crystal & space group & system & method & surface energy per unit area [J/m^2] \\
\hline
intermetallic BaPdBi & P$\bar{6}$m2 & (11$\bar{2}$2) surface plane & DFT (r2SCAN) & 0.6 \\